First-principles data

RhPtGe₂ (Pmn2₁, orthorhombic) by r2SCAN => average interband ε₂ between 800 and 2500 nm 13